Calculated properties

We ran detailed balance with unit sticking on rev-vdW-DF2 on N<sub>2</sub> adsorbed on the Mo(321) surface (remark: this method missed its lab check on binding energies) and found that its log10 of the desorption rate constant in s⁻¹ (200 °C) is -3.3, its log10 of the desorption rate constant in s⁻¹ (300 °C) is 0.2 and its log10 of the desorption rate constant in s⁻¹ (400 °C) is 2.6.

When Ru(acac)2(CO)2 adsorbed on Ru(10-15) (acac: acetylacetonate) is calculated with detailed balance with unit sticking on rev-vdW-DF2 (remark: this method missed its lab check on binding energies; some starts fell apart, so it may be short-lived), the log10 of the desorption rate constant in s⁻¹ (200 °C) is -15.2, the log10 of the desorption rate constant in s⁻¹ (300 °C) is -8.8 and the log10 of the desorption rate constant in s⁻¹ (400 °C) is -4.4.

When SiH<sub>3</sub>F bound to the silicon-terminated (10-11) face of hexagonal-phase MoSi<sub>2</sub> is calculated with detailed balance with unit sticking on optB88-vdW//rev-vdW-DF2 (remark: the same calculation in rev-vdW-DF2 missed its lab check on binding energies), the log10 of the desorption rate constant in s⁻¹ (200 °C) is 11.9, the log10 of the desorption rate constant in s⁻¹ (300 °C) is 12.2 and the log10 of the desorption rate constant in s⁻¹ (400 °C) is 12.5.